DFT results

Within DFT-LDA, orthorhombic YMnNiGe₂ (space group F222, no. 22) is found to have a net magnetic moment of 0.23 μB/atom.
tetragonal Ba₂SrRuO₆ (space group I4/m, no. 87) was studied in HSE (remark: not the ground state), where its net magnetic moment equals 0.20 μB/atom.
B2 TiCo (space group Pm-3m) (+2.25% shear strain between [001] and [110]) was studied in r2SCAN+SOC, where its net magnetic moment equals 0.43 μB/atom.
tetragonal TiMnAl₂ (space group P4/mmm, no. 123) was studied in optB88-vdW, where its net magnetic moment equals 0.59 μB/atom.
Within optB88-vdW, cubic NbCoNiAl (space group F4̄3m, no. 216) ([111] axis strained uniaxially by -1%) is found to have a net magnetic moment of 0.21 μB/atom.
tetragonal Ti₃Zn₂Ge (space group P4/mmm, no. 123) was studied in PBEsol+SOC, where its net magnetic moment equals 0.09 μB/atom.
cubic Tl₂VF₆ (space group Fm3̄m, no. 225) ([111] axis strained uniaxially by +1.6%) was studied in optB88-vdW, where its net magnetic moment equals 0.11 μB/atom.
Within revM11, MnZn3Te4 (space group P-42m) is found to have a net magnetic moment of 0.00 μB/atom.